First-principles data

ZnTe with 10^16.8 copper dopant atoms per cubic centimetre, synthesized at 600 °C with the anion share set to 0.98 | VASP (PBEsol with hybrid band edges) (remark: in holes, at the solubility limit) | log10 of the doping limit in cm⁻³: 18.24
gallium-doped germanium grown at 900 °C with a dopant concentration of 10^18.9 cm⁻³ | Our DFT code (r2SCAN) (remark: in holes, at the solubility limit) | log10 of the doping limit in cm⁻³: 20.94
GaAs, doped with 10^18.5 cm⁻³ C, grown at 725 °C with anion share 0 | VASP (PBEsol with hybrid band edges) (remark: in holes, at the solubility limit) | log10 of the doping limit in cm⁻³: 16.09
WS2 with 10^17.6 niobium dopant atoms per cubic centimetre, synthesized at 700 °C with the anion share set to 0.6 | VASP (PBEsol with hybrid band edges) (remark: in holes, at the solubility limit) | log10 of the doping limit in cm⁻³: 19.36